First-principles data

With rev-vdW-DF2, we obtain for MoSeTe in P-6m2 (-1% biaxial strain in the (0001) plane) (remark: without LO-TO splitting) an ω_max(Γ) of 334 cm^-1.
With optB88-vdW, we obtain for LiZrNbAg in Pmm2 (+1% (100) biaxial strain) a N(E) within ~0.2 eV of E_F of 0.970 states/eV per atom.
Calculations on Ge4S7Se in R3m with B3LYP yield a computed lowest direct bandgap of 1.284 eV.
Calculations on Cd6S5Te in P3m1 (-2.25% (0001) biaxial strain) with PBEsol yield an E(ε) − E(0) of 8.559 meV/atom and an average of the two in-plane principal stresses (tension taken as positive) of -2.171 GPa.
With PET-OMat-S (machine-learned potential), we obtain for Ba2Mn2As2O in P63/mmc (remark: not the ground state) an elastic stiffness coefficient c44 of 32.52 GPa, a polycrystalline Poisson's ratio ν (Hill average) of 0.291, a polycrystalline longitudinal sound velocity of 4.003 km/s, a transverse sound velocity v_t of the polycrystalline aggregate of 2.171 km/s and a Debye characteristic temperature from elastic data of 244.6 K.
Calculations on MgZn2O3 in C2/m (ε_[100] = +1.6%, uniaxial) with PET-OMat-S (machine-learned potential) yield an E(ε) − E(0) of 1.466 meV/atom and a uniaxial stress (tension positive) of 2.941 GPa.
Calculations on PbCd2SSe2 in P-3m1 (+1.2% biaxial strain in the (0001) plane) with PBE yield an out-of-plane strain normal to (0001) of -1.139 %.
With PBE+D3(BJ), we obtain for CdHg2Zn2S5 in Imm2 (+1.5% (010) biaxial strain) a m_h* (harmonic average over directions) of 0.209 m0.
Calculations on Cd3Zn3STe5 in Cm with GLLB-SC yield a m_h* (harmonic average over directions) of 0.255 m0.
With PBEsol, we obtain for CuMnTe2 in R-3m a magnetization M of 1.0 μ_B/atom.
With r2SCAN, we obtain for VPtS4 in P2/m a magnetization M of 0.2 μ_B/atom.
Calculations on PtHgPb in Imma with PET-OMat-S (machine-learned potential) yield a Hill shear modulus of 19.95 GPa, an isotropic Young's modulus in the Voigt–Reuss–Hill (VRH) scheme of 54.57 GPa, a polycrystalline Poisson's ratio ν (Hill average) of 0.367, a polycrystalline longitudinal sound velocity of 2.553 km/s, a transverse sound velocity v_t of the polycrystalline aggregate of 1.169 km/s and a Debye characteristic temperature from elastic data of 138.2 K.
Calculations on NaLiAl2Se4 in C2221 with PBE yield a m_e* of 0.26 m0.
With PBE, we obtain for Ba2ZnMoO6 in Fm-3m a volume of 14 Å³ per atom.
Calculations on NbV4MoC6 in P-6m2 with PET-OMat-S (machine-learned potential) (remark: without LO-TO splitting) yield an ω_max(Γ) of 722 cm^-1.
Calculations on Pb6SnS7 in R-3 with SCAN yield a computed band-gap energy of 0.3 eV.